First-principles data

Formula	System	Theory	Remark	Lattice constant a (taken from the isolated layer and kept fixed) [Å]	Interlayer binding energy per van der Waals gap [meV/Å²]	Electrostatic potential jump from the vacuum below to the vacuum above [mV]	2D electric polarization along the upward surface normal [pC/m]
stack of 4 MoS2 monolayers arranged as AbA CaC AcA CaC	stacking listed bottom to top, anions in uppercase	optB86b-vdW	not checked against measurements	3.161	25.29	58.5	0.518